Computed values

crystal  system  theory  remark  electronic energy difference (singlet minus triplet) [eV]
gaseous Sn(OEt)⁻  triplet, anion of: ethoxotin  r2SCAN-D4//ωB97X-D3(BJ)  the singlet is spin-contaminated, so the true gap is probably about twice this  0.19
gaseous Mo(NtBu)Cl⁻  triplet, anion of: (tert-butylimido)chloromolybdenum  B2GP-PLYP-D3(BJ)//ωB97X-D3(BJ)  the singlet is spin-contaminated, so the true gap is probably about twice this; spin-contaminated  0.27
gaseous MoOCl(OMe)  name: chloro(methoxo)oxomolybdenum  r2SCAN-D4//ωB97X-D3(BJ)  the singlet is spin-contaminated, so the true gap may differ much  0.15
gaseous MoCl4(OiPr)⁻  triplet, anion of: tetrachloro(isopropoxo)molybdenum  ωB97M-V//ωB97X-D3(BJ)  the singlet is spin-contaminated, so the true gap is probably about twice this  0.34